Computed values

HISS predicts that a pair made of La at the Hf position and C at the O position in baddeleyite-type hafnium oxide (on the O site with 3 Hf neighbours at a mean 2.08 Å, net spin 2 μB at charge +1 and 1 μB at charge 0, in a metastable form at charge 0) (remark: it has rearranged away from the named sites; one charge is never the lowest (negative U); such barriers missed their lab check, and real ones can be far lower) has a classical electron capture barrier at charge +1 from the configuration coordinate diagram of 1.05 eV and a Marcus-theory energy barrier to electron capture, initial charge +1 of 0.51 eV.
HISS gives a pair made of a Ga vacancy defect and C at the As position in zinc-blende gallium arsenide [F-43m, cubic] (net spin 0 μB at charge 0 and 1 μB at charge -1, in a metastable form at charge -1) (remark: the same atoms are lower as another defect; the pair isn't bound at some charges; such barriers missed their lab check, and real ones can be far lower) a classical electron capture barrier at charge 0 from the configuration coordinate diagram of 0.01 eV, a Marcus-theory energy barrier to electron capture, initial charge 0 of 0.01 eV and a Marcus-theory energy barrier to hole capture, initial charge -1 of 0.44 eV.